Calculated properties

Task: estimate the r2SCAN with semicore states result for an O atom (bonded to 1 Ga and 3 Zn at 1.88 to 2.08 Å) in amorphous oxide with a metal composition of In:Ga:Zn = 1:1:2 (quenched sample no. 7, free of defects) (remark: such values missed their lab check; a learned potential made the glass).
Answer: quadrupole coupling C_Q of ¹⁷O -2.97 MHz

Task: estimate the DD-r2SCAN result for vanadium (V, which isn't a vacancy) on Y's site in cubic Y2O3 (Ia-3) (on the Y site with 6 O neighbours at a mean 2.28 Å, net spin 1 μB at charge +1 and 2 μB at charge 0).
Answer: mass-weighted displacement ΔQ between the charge states (+1/0) 1.68 amu^½ Å and largest displacement of an atom between the charge states (+1/0) 0.21 Å

Task: estimate the r²SCAN result for As migration by the interstitial mechanism in C (Fd-3m) (path: the lowest for long-range travel, charge -1) (remark: a change of spin could lower the barrier; a rival form or path lies close; this method missed its lab check).
Answer: migration barrier at a hydrostatic volume change of -1.5% 8.161 eV, migration barrier at a hydrostatic volume change of +1.5% 7.990 eV, migration barrier at -2% biaxial strain in the (001) plane in the most favourable orientation 8.017 eV, migration barrier at +2% biaxial strain in the (001) plane in the most favourable orientation 7.553 eV, migration barrier at -1% strain under uniaxial stress along [110] in the most favourable orientation 8.063 eV and migration barrier at +1% strain under uniaxial stress along [110] in the most favourable orientation 7.863 eV

Q: What does HSE06 ΔSCF on r2SCAN+rVV10 geometries give for a surface O atom (bonded to Si, and to Zn of the adsorbate; 0.4 Å below the adsorbate-free surface's top heavy atom) beside the adsorbed product of the step O-ZnCl* + Sb(SiMe3)3 → O-Zn(Sb(SiMe3)2)* + SiMe3Cl (earlier: ZnCl2 binds at O-H and loses Cl as HCl) on OH-terminated α-cristobalite SiO2(101) bearing 4.9 single Si–OH groups per square nanometer (coverage 0.61 × 10¹⁴ cm⁻²) (remark: its lab check passed, but had no case like this; the product may have lower forms; less sure, as electrons probably drifted into a level that the hole pulls down)?
A: The core-level O 1s binding energy (from the vacuum level of the adsorbate-free surface, calibrated to one measured line) is 536.19 eV and the core-level O 1s binding-energy shift (relative to the substrate's own line) is -1.77 eV.